DFT results

At the GGA-PBEsol level, Sr2Cu3InO7 (Pmmm) (at 4 GPa) shows a cell volume per atom of 12 Å^3/atom. At the r²SCAN level, Ta2TiMoC2 (P3m1, trigonal) shows an enthalpy of formation of -0.6 eV atom⁻¹. At the PET-OMat-S (machine-learned potential) level, CoZnO2 (P3m1, trigonal) (+2.4% equibiaxial strain in (0001)) shows a strain energy of 8.691 meV per atom and an average in-plane stress (tensile positive) of 4.376 GPa. At the GGA-PBE level, MgGa2GeN4 (I-4, tetragonal) shows a cell volume per atom of 12 Å^3/atom. According to GGA-PBE, PtNi3GeSi3 (Pm, monoclinic) (+2.4% equibiaxial strain in (001)) has a first-shell Si bond distance (max.) of 2.799 Å and an out-of-plane strain ε⊥ for the (001) orientation of -2.548 %. At the GGA-PBE level, Ge2COS (Cc, monoclinic) (-0.75% equibiaxial strain in (001)) shows a directional harmonic mean hole mass ⟨1/mh*⟩⁻¹ of 1.679 m0, a strain energy of 0.809 meV per atom and an average in-plane stress (tensile positive) of -0.884 GPa. At the GFN1-xTB (tight binding) level, B8 BeTe shows an isotropic shear modulus μ (Hill approximation) of 56.64 GPa, an E_VRH of 143.2 GPa and a ΔE relative to the WZ phase of 822.6 meV per atom. According to PET-OMat-S (machine-learned potential), InCrO3 (R3c) (-1% biaxial strain in the (11-20) plane) has a strain energy of 1.905 meV per atom and an average in-plane stress (tensile positive) of -2.642 GPa.